Computed values

Crystal; Symmetry; Functional; Result
SrSc2ZrO6; Pmc21; r2SCAN; reciprocal of the direction-averaged inverse hole effective mass 1.702 m₀
Sc₃BN₄; Pm; PET-MAD-S 1.6 (machine-learned potential); E_form -1.50 eV atom⁻¹